First-principles data

Q: What does DFT (r2SCAN) give for full-Heusler Ni2MnGe?
A: The DOS at E_F is 0.52 per eV per atom.

Task: estimate the r2SCAN+rVV10 result for tetragonal Bi1 Hg1 Sb1 [I4mm].
Answer: magnitude of the Sb quadrupole coupling constant 106 MHz and highest NQR transition frequency for Sb 31.9 MHz